formula & space group & case & functional & result \\
\hline
CrGa$_{2}$S$_{4}$ & P$\bar{3}$m1, no. 164 & - & DFT-LDA & net magnetic moment 0.48 μB/atom \\
Hg$_{2}$PbSe$_{6}$Zn$_{3}$ & Pmm2, no. 25 & - & GGA-PBEsol & onset of strong absorption (10 per μm) 1.680 eV; reflectance at 589 nm 33.59 %; refractive index at 589 nm 3.415; extinction coefficient at 589 nm 1.038; refractive index at 193 nm 1.811; extinction coefficient at 193 nm 1.838 \\
K$_{2}$O$_{5}$Zr$_{2}$ & C2/m, no. 12 & same cell size and shape as K$_{2}$Ti$_{2}$O$_{5}$ & B3LYP & theoretical band gap 5.89 eV \\
Pt2AgAuGa4 & Pm & +2% biaxial strain in the (010) plane & GGA-PBEsol & theoretical band gap 0.00 eV \\